Simulation summary

We ran r2SCAN on one additional C atom incorporated in an amorphous Ru80P20 matrix (mean over cells, at the most stable site) (remark: a learned potential made the glass) and found that its nearest-neighbour distance of C is 2.00 Å and its coordination number of C is 6.
When an extra C atom in amorphous Ta50Si20N30 (mean over cells, at the highest saddle of the easiest endless path) is calculated with r2SCAN (remark: a learned potential made the glass), the nearest-neighbour distance of C is 1.93 Å and the coordination number of C is 4.7.